First-principles data

Calculations on a surface Co atom (bonded to 9 Co, and to C of the adsorbate; 0.1 Å above the adsorbate-free surface's top heavy atom; one of 2 alike) beside the adsorbed product of the step Co(C5H5)(CO)* → Co(C5H5)* + CO* (earlier: CoCp(CO)2 dissociates at its bond to CO) on bare Co(0001) (coverage 1.19 per nm²) with PBEsol ΔSCF on r2SCAN+rVV10 geometries (remark: its lab check passed, but had no case like this; the product may have lower forms; about the mean of a spin-split line) yield a ΔBE(Co 2p3/2) vs. the substrate peak of 0.35 eV.